r²SCAN predicts that a Zn atom (bonded to 4 O; 3.08 Å from the defect) at an O vacancy holding one H (charge -1; as H on metal; the missing O was bonded to 1 In and 3 Zn; nearest metals Zn at 1.9 Å, Zn at 2.1 Å, Zn at 2.1 Å, In at 2.2 Å and Zn at 3.1 Å) in amorphous In-Zn mixed oxide with a molar In-to-Zn ratio of 1:3 (remark: not checked against measurements; a learned potential made the glass; it may ionize in a larger cell; metals trap two of the electrons, and in HSE06 such forms are almost never as stable as charge +1; without the cell's charged background, about 0.2 eV higher per unit of positive charge; with the core hole its sign may differ) has an initial-state chemical shift of the Zn 1s binding energy from its mean in the defect-free film of 0.39 eV and a Zn 1s binding energy shift in the initial-state approximation, relative to the same atom without the defect of -0.03 eV.

r²SCAN gives a Zn atom (bonded to 4 O and 1 H; to 4 O without the defect; 2.19 Å from the defect) at interstitial H (charge -1; as H on metal; nearest metals Zn at 1.6 Å, In at 1.9 Å, Zn at 2.2 Å, In at 3.2 Å and In at 3.2 Å) in amorphous In-Zn mixed oxide with a molar In-to-Zn ratio of 1:1 (remark: not checked against measurements; a learned potential made the glass; usually not the lowest form at this charge; without the cell's charged background, about 0.2 eV higher per unit of positive charge; with the core hole its sign may differ) an initial-state chemical shift of the Zn 1s binding energy from its mean in the defect-free film of 0.25 eV and a Zn 1s binding energy shift in the initial-state approximation, relative to the same atom without the defect of 0.00 eV.

r²SCAN predicts that a Zn atom (bonded to 4 O; 3.97 Å from the defect) at interstitial H (charge +1; as a hydroxyl; nearest metals Zn at 2.4 Å, Ga at 2.5 Å, Zn at 2.6 Å, Zn at 2.6 Å and Zn at 2.8 Å) in amorphous Ga-Zn mixed oxide with a molar Ga-to-Zn ratio of 1:5 (remark: not checked against measurements; a learned potential made the glass; includes a lasting rearrangement of the glass; without the cell's charged background, about 0.2 eV higher per unit of positive charge; with the core hole its sign may differ) has an initial-state chemical shift of the Zn 1s binding energy from its mean in the defect-free film of -0.34 eV and a Zn 1s binding energy shift in the initial-state approximation, relative to the same atom without the defect of -0.13 eV.

r²SCAN gives a Zn atom (bonded to 4 O; 2.50 Å from the defect) at interstitial H (charge -1; as a hydroxyl; nearest metals Zn at 2.5 Å, Zn at 2.6 Å, Zn at 2.6 Å, Zn at 2.7 Å and In at 2.7 Å) in amorphous In-Zn mixed oxide with a molar In-to-Zn ratio of 1:5 (remark: not checked against measurements; a learned potential made the glass; it may ionize in a larger cell; metals trap two of the electrons, and in HSE06 such forms are almost never as stable as charge +1; includes a lasting rearrangement of the glass; without the cell's charged background, about 0.2 eV higher per unit of positive charge; with the core hole its sign may differ) an initial-state chemical shift of the Zn 1s binding energy from its mean in the defect-free film of 0.17 eV and a Zn 1s binding energy shift in the initial-state approximation, relative to the same atom without the defect of 0.34 eV.

r²SCAN gives a Zn atom (bonded to 4 O; to 3 O without the defect; 3.43 Å from the defect) at an O vacancy (charge +2; the missing O was bonded to 1 Ga and 2 Zn; nearest metals Zn at 2.0 Å, Ga at 2.4 Å, Zn at 2.7 Å, Zn at 2.8 Å and Ga at 3.3 Å) in In-Ga-Zn oxide (amorphous, 2:1:3 metal atomic ratio) (remark: not checked against measurements; a learned potential made the glass; includes a lasting rearrangement of the glass; without the cell's charged background, about 0.2 eV higher per unit of positive charge; with the core hole its sign may differ) an initial-state chemical shift of the Zn 1s binding energy from its mean in the defect-free film of 0.29 eV and a Zn 1s binding energy shift in the initial-state approximation, relative to the same atom without the defect of -0.22 eV.

r²SCAN predicts that a Zn atom (bonded to 4 O; 3.36 Å from the defect) at an O vacancy (charge 0; the missing O was bonded to 2 Ga and 1 Zn; nearest metals Zn at 1.5 Å, Ga at 1.9 Å, Ga at 2.4 Å, Zn at 3.2 Å and Zn at 3.4 Å) in amorphous Ga-Zn oxide (Ga:Zn = 1:2) (remark: not checked against measurements; a learned potential made the glass; with the core hole its sign may differ) has an initial-state chemical shift of the Zn 1s binding energy from its mean in the defect-free film of -0.07 eV and a Zn 1s binding energy shift in the initial-state approximation, relative to the same atom without the defect of 0.06 eV.

r²SCAN predicts that a Zn atom (bonded to 4 O; 3.59 Å from the defect) at an O vacancy holding one H (charge -1; as H on metal; the missing O was bonded to 2 In and 1 Zn; nearest metals In at 1.5 Å, In at 1.8 Å, Zn at 2.1 Å, Ga at 3.3 Å and Zn at 3.5 Å) in low-density amorphous InGaZnO$_{4}$ (5.24 g/cm³) (remark: not checked against measurements; a learned potential made the glass; it may ionize in a larger cell; metals trap two of the electrons, and in HSE06 such forms are almost never as stable as charge +1; without the cell's charged background, about 0.2 eV higher per unit of positive charge; with the core hole its sign may differ) has an initial-state chemical shift of the Zn 1s binding energy from its mean in the defect-free film of -0.26 eV and a Zn 1s binding energy shift in the initial-state approximation, relative to the same atom without the defect of 0.13 eV.

r²SCAN predicts that a Zn atom (neighbours O at 1.94, 1.96 and 2.22 Å; H at 1.60 Å; nearest metal In at 2.79 Å; 1.6 Å from the defect) at an O vacancy with one H 2.9 Å away (charge -1; as H on metal; the missing O was bonded to 3 In and 1 Zn; the metals nearest to the vacant site are In at 1.9 Å, In at 2.1 Å, Zn at 2.2 Å, In at 2.2 Å and In at 3.6 Å) in In-Ga-Zn oxide (amorphous, 4:1:1 metal atomic ratio) (remark: not checked against measurements; a learned potential made the glass; it may ionize in a larger cell; metals trap two of the electrons, and in HSE06 such forms are almost never as stable as charge +1; without the cell's charged background, about 0.2 eV higher per unit of positive charge; with the core hole its sign may differ) has an initial-state chemical shift of the Zn 1s binding energy from its mean in the defect-free film of 0.65 eV and a Zn 1s binding energy shift in the initial-state approximation, relative to the same atom without the defect of 0.13 eV.

r²SCAN predicts that a Zn atom (bonded to 4 O and 1 H; to 4 O without the defect; 2.08 Å from the defect) at an O vacancy with one H 3.6 Å away (charge -1; as H on metal; the missing O was bonded to 1 Ga and 3 Zn; the metals nearest to the vacant site are Zn at 1.2 Å, Ga at 1.6 Å, Zn at 2.4 Å, Ga at 3.0 Å and Ga at 3.5 Å) in In-Ga-Zn oxide (amorphous, 1:3:2 metal atomic ratio) (remark: not checked against measurements; a learned potential made the glass; metals trap two of the electrons, and in HSE06 such forms are almost never as stable as charge +1; without the cell's charged background, about 0.2 eV higher per unit of positive charge; with the core hole its sign may differ) has an initial-state chemical shift of the Zn 1s binding energy from its mean in the defect-free film of 0.16 eV and a Zn 1s binding energy shift in the initial-state approximation, relative to the same atom without the defect of 0.14 eV.

r²SCAN predicts that a Zn atom (with a share of the trapped electrons; neighbours O at 1.90, 2.05 and 2.19 Å; nearest metal Zn at 2.41 Å; 4.21 Å from the defect) at interstitial H (charge -1; as a hydroxyl; nearest metals Zn at 2.6 Å, Zn at 2.6 Å, Zn at 2.6 Å, Ga at 2.6 Å and Zn at 2.8 Å) in In-Ga-Zn oxide (amorphous, 1:3:6 metal atomic ratio) (remark: not checked against measurements; a learned potential made the glass; it may ionize in a larger cell; metals trap two of the electrons, and in HSE06 such forms are almost never as stable as charge +1; includes a lasting rearrangement of the glass; without the cell's charged background, about 0.2 eV higher per unit of positive charge; with the core hole its sign may differ) has an initial-state chemical shift of the Zn 1s binding energy from its mean in the defect-free film of 0.55 eV and a Zn 1s binding energy shift in the initial-state approximation, relative to the same atom without the defect of 0.44 eV.

r²SCAN gives a Zn atom (bonded to 4 O; 2.84 Å from the defect) at an O vacancy holding one H (charge +1; as H on metal; the missing O was bonded to 1 In, 2 Ga and 1 Zn; nearest metals Ga at 1.8 Å, Zn at 2.2 Å, In at 2.4 Å, Ga at 3.1 Å and Zn at 3.5 Å) in In-Ga-Zn oxide (amorphous, 2:3:1 metal atomic ratio) (remark: not checked against measurements; a learned potential made the glass; includes a lasting rearrangement of the glass; without the cell's charged background, about 0.2 eV higher per unit of positive charge; with the core hole its sign may differ) an initial-state chemical shift of the Zn 1s binding energy from its mean in the defect-free film of -0.08 eV and a Zn 1s binding energy shift in the initial-state approximation, relative to the same atom without the defect of 0.09 eV.

r²SCAN gives a Zn atom (neighbours O at 1.89, 1.90, 2.07 and 2.12 Å; nearest metal Zn at 2.89 Å; 2.42 Å from the defect) at interstitial H (charge +1; as a hydroxyl; nearest metals Zn at 2.4 Å, Zn at 2.5 Å, In at 2.7 Å, In at 2.7 Å and Zn at 3.0 Å) in amorphous In-Zn oxide (In:Zn = 1:2) (remark: not checked against measurements; a learned potential made the glass; without the cell's charged background, about 0.2 eV higher per unit of positive charge; with the core hole its sign may differ) an initial-state chemical shift of the Zn 1s binding energy from its mean in the defect-free film of 0.49 eV and a Zn 1s binding energy shift in the initial-state approximation, relative to the same atom without the defect of 0.37 eV.

r²SCAN predicts that a Zn atom (bonded to 4 O; 3.69 Å from the defect) at an O vacancy (charge +2; the missing O was bonded to 2 Ga and 1 Zn; nearest metals Ga at 2.0 Å, Ga at 2.1 Å, Zn at 2.5 Å, Ga at 3.6 Å and Zn at 3.7 Å) in amorphous Ga-Zn mixed oxide with a molar Ga-to-Zn ratio of 5:1 (remark: not checked against measurements; a learned potential made the glass; without the cell's charged background, about 0.2 eV higher per unit of positive charge; with the core hole its sign may differ) has an initial-state chemical shift of the Zn 1s binding energy from its mean in the defect-free film of 0.12 eV and a Zn 1s binding energy shift in the initial-state approximation, relative to the same atom without the defect of 0.52 eV.